We ran PBE+D3(BJ) on an atomically thin sheet of BiInTe3 (space group #12) (1L) and found that its average nearest-neighbor distance is 2.986 angstrom, its distance between the outermost atomic planes is 7.405 angstrom, its lattice parameter along the a axis is 4.296 angstrom and its lattice parameter b is 7.425 angstrom.